Calculated properties

Crystal; Symmetry; Case; Functional; Result
orthorhombic BaMgLa₂O₅; Immm, #71; -; HSE06; "computed widest gap in the density of states around E_F 3.987 eV; computed E_LUMO − E_HOMO 3.987 eV"
WZ AlAs; -; V_As[0], 48-atom cell; TPSS; "net spin magnetic moment per cell 1 μ_B; highest spin magnetic moment among all atomic sites 0.133 μ_B"
laurionite-type BaHOI; -; -; PBEsol; "computed widest gap in the density of states around E_F 4.019 eV; computed E_LUMO − E_HOMO 4.019 eV"
tetragonal Pt₂CuGa (100); I4/mmm, #139; 4.0 Å film; r2SCAN+SOC; computed VBM–CBM gap 0.00 eV